amorphous In-Ga oxide (In:Ga = 1:2), Ga atom (neighbours O at 1.85, 1.87 and 1.90 Å; nearest metal Ga at 2.90 Å; 1.52 Å from the defect) with the most spin in its sphere at an O vacancy (charge +1; the missing O was bonded to 1 In and 2 Ga; nearest metals Ga at 1.5 Å, Ga at 1.9 Å, In at 2.4 Å, Ga at 3.5 Å and Ga at 3.5 Å) | LAK on r2SCAN geometries (remark: not checked against measurements; a learned potential made the glass; the isotropic part lacks core polarization; this form is never the stable one in HSE06) | A<sub>iso</sub>(⁶⁹Ga): 1366 MHz | smallest-magnitude ⁶⁹Ga A-tensor principal value: 1305 MHz | intermediate-magnitude principal value of the ⁶⁹Ga hyperfine tensor: 1306 MHz | ⁶⁹Ga hyperfine coupling A<sub>zz</sub> (largest-magnitude principal value): 1486 MHz
α-quartz SiO<sub>2</sub>(0001) with a geminal silanol density of 9.7 nm⁻², C atom (in C11H25HfN3; bonded to 3 H and N; 3.0 Å above the adsorbate-free surface's top heavy atom; one of 5 alike) of reacted HfCp(NMe2)3 (turned into C11H25HfN3 (with H2 from the slab, on O)), adsorption density 0.70 nm⁻² | PBEsol ΔSCF on r2SCAN+rVV10 geometries (remark: its lab check passed, but had no case like this; other products may be lower) | C 1s core-electron binding energy (CEBE) from the adsorbate-free substrate's vacuum level on a scale anchored to one measured line: 291.74 eV
gaseous CuEt⁺, doublet, cation of: ethylcopper | ωB97X-D3(BJ) | ZPVE: 1.694 eV | ω<sub>min</sub> (harmonic): 110 cm⁻¹ | highest vibrational frequency in the harmonic approximation: 3181 cm⁻¹
conversion of adsorbed AlH(CH<sub>3</sub>)<sub>2</sub>Cl and adsorbed Ti(CH<sub>3</sub>)Cl<sub>2</sub> into adsorbed Ti(CH<sub>3</sub>)<sub>2</sub>Cl<sub>2</sub> and adsorbed AlH(CH<sub>3</sub>)Cl on Al-terminated Al<sub>3</sub>Ti(110) | RPBE//rev-vdW-DF2 | reaction barrier referenced to the separately adsorbed reactants: 0.74 eV
bare Ru(0001), surface Ru atom (bonded to 9 Ru, and to F of the adsorbate; level with the adsorbate-free surface's top heavy atom; one of 6 alike) beside reacted F2 (split into 2 × F (on Ru)), coverage 0.99 per nm² | r2SCAN ΔSCF on r2SCAN+rVV10 geometries (remark: its lab check passed, but had no case like this; other products may be lower) | Fermi-referenced Ru 3d5/2 XPS binding energy calibrated to a single measured peak: 279.74 eV | XPS chemical shift of Ru 3d5/2 from the substrate component: -0.25 eV | Ru 3d5/2 core-level shift excluding final-state screening, relative to the same line of the substrate: -0.18 eV | final-state relaxation term in BE(Ru 3d5/2) − BE(substrate Ru 3d5/2): -0.07 eV
a-InGaZnO (In:Ga:Zn = 4:2:3), In atom (bonded to 6 O at 2.14 to 2.45 Å), quenched sample no. 4, free of defects | LAK on r2SCAN geometries (remark: such values missed their lab check, which had only other elements; a learned potential made the glass; the sign means little, as η is near 1) | ¹¹⁵In C_Q: 227 MHz
molybdenum disilicide (I4/mmm), C11b structure, uniaxial strain perpendicular to (001), in-plane lattice parameters fixed | DFT (PBEsol) (remark: past the first instability in r2SCAN) | true axial stress σ<sub>t</sub> under 12% tensile strain: 34.4 GPa | true axial stress σ<sub>t</sub> under 15% tensile strain: 36.7 GPa | true axial stress σ<sub>t</sub> under 18% tensile strain: 37.3 GPa | true axial stress σ<sub>t</sub> under 21% tensile strain: 36.5 GPa
aqueous cleavage of the Si-O bond of Si(OSi(OH)3)(OH)2-OSi(OH)3 (a cluster model of SiO2) by HF with H3O⁺, 3 extra explicit H2O, [preassociated etchant] = 1 M, associative mechanism | ωB97M-V/SMD//B3LYP-D4 (remark: this method missed its lab check) | electronic part (gas phase) of the Gibbs activation barrier at 25 °C: -91.3 kJ/mol | implicit solvation term in ΔG‡ (25 °C): 62.0 kJ/mol | zero-point correction to the Gibbs free energy barrier at 25 °C: 20.0 kJ/mol | thermal enthalpy term in the activation free energy at 25 °C: -5.2 kJ/mol | entropic contribution (−TΔS‡) to the Gibbs free energy of activation at 25 °C: 68.8 kJ/mol
MoP (P-6m2), free-standing 0.8 nm thick (0001) film, 5 atomic layers, both faces Mo-terminated, 300 K, current along [1-100] | r2SCAN meta-GGA (remark: not checked against measurements; magnetic here, unlike the bulk, perhaps spuriously; functionals differ widely on its moments) | Sharvin conductance per unit width with E<sub>F</sub> shifted by -0.2 eV: 9.46 G₀/nm | Sharvin conductance per unit width with E<sub>F</sub> shifted by -0.1 eV: 8.98 G₀/nm | Sharvin conductance per unit width with E<sub>F</sub> shifted by +0.1 eV: 6.59 G₀/nm | Sharvin conductance per unit width with E<sub>F</sub> shifted by +0.2 eV: 7.48 G₀/nm
boron nitride (F-43m), vacancy–vacancy defect pair (V<sub>N</sub>–V<sub>B</sub>), charge +2, spin 1, about C3v symmetry, nucleus: B with 4 N at 1.52 to 1.58 Å, 1.52 Å from the atom with the most spin, mean of 6 alike | r2SCAN on HSE06 geometries | spin density integrated over the atom's Voronoi cell: -0.003 electrons
amorphous Si3N4 with 4.3 NH2 and 4.3 NH per nm², reaction N-H* + Mo(NtBu)2(NMe2)2 → N-Mo(NtBu)2(NMe2)* + HNMe2 (Mo(NtBu)2(NMe2)2 = bis(tert-butylimido)bis(dimethylamido)molybdenum), 2.33 nm² cell | HSE06-D3(BJ)//r2SCAN+rVV10 (remark: r2SCAN+rVV10 missed its lab check on barriers; its edge-sharing tetrahedra may be unusually reactive; one patch of a glass that a learned potential made; the slab has a lower form) | activation barrier from the adsorbed state: 0.72 eV | apparent activation energy relative to the separated reactants: -0.50 eV
the first transition state in the aqueous cleavage of the Si-Si bond of SiF-Si at a corner of a ten-atom cage cut from silicon and capped with H, as on a (111) face (a cluster model of silicon) by HF, 3 further explicit waters, etchant at 1 mol/L, associative path; at this point: Si-F forms and 2 H transfers | B3LYP-D4/C-PCM | interatomic distance r(Si-Si) for the bond to the departing group: 2.353 Å | imaginary frequency (absolute value): 365 cm⁻¹ | internuclear distance of the nascent Si–F bond: 1.947 Å | bond angle between the attacking and departing groups: 87 °